First-principles data

## Mg2Zn4Se4STe (space group P1)
DD-r2SCANH results
computed band gap: 3.37 eV

## Rh6Gd2BC (space group Fm-3m, #225)
MACE-MPA-0 (machine-learned potential) results
formation enthalpy: -0.65 eV atom⁻¹

## Y2B (space group R-3m, #166)
DFT (r2SCAN) results
density of states N(E) averaged over approximately E_F ± 0.2 eV: 1.511 states/eV per atom
mean carrier speed at the Fermi energy: 1.785 10⁵ m/s

## InGa3As2Sb2 (space group Pmm2, #25)
LDA+SOC results
atomic volume: 26.1 Å³ per atom

## BaPbZnO2Br2 (space group Cm)
DFT (r2SCAN) results
average nearest-neighbor distance at the 2-coordinate Zn site: 1.828 Å

## Cu10InSn (space group C2/m), -2.4% biaxial strain in the (010) plane
PET-MAD-S 1.6 (machine-learned potential) results
frequency of the lowest Γ-point optical mode (negative values denote imaginary frequencies): 45.47 1/cm

## HfSr2S4 (space group I4/mmm, #139)
DFT (PBEsol) results
C13: 34.79 GPa
C33: 127.3 GPa
C44: 23.91 GPa
isotropic Poisson ratio (VRH): 0.292
v_L (polycrystal): 4.880 km/s
polycrystalline shear wave velocity: 2.646 km/s

## In2MgS4 (space group P-42m, #111), fixed MgIn2Se4 cell
BLYP results
frequency of the lowest Γ-point optical mode (negative values denote imaginary frequencies): 70.34 1/cm

## Mg2HgS2Te (space group P3m1, #156)
DFT (PBEsol) results
formation enthalpy: -0.85 eV atom⁻¹

## Ru2Al3 (space group P-3m1, #164), fixed Al3Ni2 cell
DFT (LDA) results
density of states N(E) averaged over approximately E_F ± 0.2 eV: 0.275 states/eV per atom

## Ni2Te (space group P6_3/mmc, #194)
MACE-MPA-0 (machine-learned potential) results
frequency of the lowest Γ-point optical mode (negative values denote imaginary frequencies): 89.67 1/cm

## CrMo2Ir6Zn3 (space group Cmmm)
DFT (PBEsol) results
formation enthalpy: -0.26 eV atom⁻¹